Calculated properties

crystal; symmetry; case; method; remark; result
ordered Cd₀.₇₅Zn₀.₂₅S₀.₅Te₀.₅; P3m1; neutral Cd-site vacancy (site 3 of 3), 32-atom cell; AM05; doubtful; "net spin moment of the cell 0.222 μB; largest spin moment on one atom 0.034 μB"
ordered In₀.₂₅Al₀.₇₅P₀.₇₅Sb₀.₂₅; Pm; -; GAM; -; volume 24.2 Å³/atom
Zr3Ti2Sb3; P63/mcm; -; hybrid DFT (HSE06); -; density of states within about 0.4 eV of the Fermi level 0.668 states/eV per atom
AgCuS; Pnma; (100) surface, 7.9 Å film; DFT (r2SCAN); -; electron affinity 3.17 eV
TeAsCl; P6₃mc; sheet, 1 layer; PET-OMat-S+D3(BJ) (machine-learned potential); -; formation energy -0.35 eV/atom
rocksalt lead telluride; Fm3̄m; W-on-Pb substitution, 1 in 16; PET-OMat-S (machine-learned potential); -; substitution energy 3.78 eV
Ni₁₂FeMn₃; Cmmm; neutral Fe on the Mn site (site 2 of 2), 32-atom cell, from the pure elements; PET-OMat-S (machine-learned potential); -; formation energy 0.15 eV
fergusonite yttrium niobate; -; Hf-on-Nb substitution, 1 in 4; DFT (r2SCAN); -; "lattice constant a 7.106 Å; lattice constant b 10.95 Å; lattice constant c 5.121 Å; mean distance from the doped site to its 4 nearest neighbours 2.004 Å; change in volume per atom 0.551 %"
TiHf₂Te₆; R3̄; -; r²SCAN+D3(BJ); -; density of states within about 0.4 eV of the Fermi level 0.340 states/eV per atom
IrRu; P6̄m2; -; HSE12s; -; density of states within about 0.2 eV of the Fermi level 0.716 states/eV per atom
Heusler GaCo₂Fe; -; Si-on-Ga substitution, 1 in 8; DFT (PBEsol); -; "density of states within about 0.4 eV of the Fermi level 0.540 states/eV per atom; spin polarisation near the Fermi level -22.03 %; net spin moment of the cell 40.65 μB; largest spin moment on one atom 2.791 μB"
Ba2TiSe4; I4/mmm; (100) surface, 9.8 Å film; DFT (r2SCAN); -; ionization energy 4.41 eV